Calculated properties

PBEsol run on Li2TaNbO6 [R-3], +1% biaxial strain in the (0001) plane finished: perpendicular strain ε_⊥ along the (0001) normal = -0.715 %
PBEsol run on MnSe (manganese selenide) [P63/mmc] (remark: not the ground state) finished: net magnetic moment μ = 1.87 Bohr magnetons per atom
GFN1-xTB (tight binding) run on SiGe3 [P-6m2], +2% uniaxial strain along [1-100], other dimensions held finished: softest optical mode frequency at q = 0 (negative if unstable) = 45.03 cm^-1
HSE06@PBE run on Cs2PbGeI6 [Fm-3m], (001) biaxial strain, ε_∥ = +3%, ε_⊥ = 0 finished: computed direct band gap = 1.331 eV
PBE run on FeGa3 intermetallic [P42/mnm], ε_biax = +1% in the (001) plane finished: computed E_gap = 0.42 eV
SevenNet-l3i5 (machine-learned potential) run on Zr6NiTe2 (zirconium nickel telluride) [P-62m] finished: cell volume per atom = 21.4 Å^3/atom
MACE-MPA-0 (machine-learned potential) run on Sc4MgZnS8 (scandium magnesium zinc sulfide) [F-43m] finished: cell volume per atom = 21.5 Å^3/atom
PBEsol run on MnWP2 (manganese tungsten phosphide) [P-6m2], P = 3 GPa finished: unit cell dimension a = 3.186 angstrom, c lattice constant = 11.80 angstrom, crystal density = 9.628 g/cm^3, mean nearest-neighbor separation = 2.320 angstrom, average nearest-neighbor distance at the 6-coordinate W site = 2.438 angstrom
HSE06@PBE run on Al4PAs2Sb [Pmm2], uniaxially strained by -0.5% along [001] finished: computed direct band gap = 1.618 eV
HSE06 run on YbH2 (ytterbium hydride) [Pnma], uniaxially strained by +2% along [100] (remark: 4f levels left out) finished: computed direct band gap = 5.113 eV
PBE run on HfTiO4 (hafnium titanium oxide) [I-4m2], P = 10 GPa finished: unit cell dimension a = 3.871 angstrom, c lattice constant = 9.834 angstrom, crystal density = 6.545 g/cm^3, mean nearest-neighbor separation = 1.966 angstrom, distance from oxygen to the closest atom in its first coordination shell = 1.955 angstrom, longest O–X distance (X = first-shell neighbor) = 2.127 angstrom [measured: HfTiO4 (Pbcn) at ambient pressure: density = 7.21 g/cm³]
r²SCAN+D3(BJ) run on BaAlSi (barium aluminum silicide) [P-6m2], ε_biax = -1.5% in the (0001) plane finished: cell volume per atom = 27.0 Å^3/atom